PBEsol (partly with r2SCAN force constants) + T-matrix and Boltzmann transport predicts that Na on Si's site in 3C-SiC in F-43m (neutral, 3 unpaired electrons, 1e20 defects/cm³) (remark: the same calculation in r2SCAN missed its lab check; leaves out scattering by the defect's spin or reorientation; the change in the bonds probably reaches beyond the atoms calculated; from a small supercell, whose images affect the defect strongly) has a mean phonon-defect scattering rate from the force-constant change alone (2 THz) of 0.64 ns⁻¹, a mean phonon-defect scattering rate from the force-constant change alone (3 THz) of 4.6 ns⁻¹, a mean phonon-defect scattering rate from the force-constant change alone (4 THz) of 44 ns⁻¹, a mean phonon-defect scattering rate from the force-constant change alone (6 THz) of 100 ns⁻¹, a mean phonon-defect scattering rate from the force-constant change alone (8 THz) of 130 ns⁻¹ and a mean phonon-defect scattering rate from the force-constant change alone (12 THz) of 130 ns⁻¹.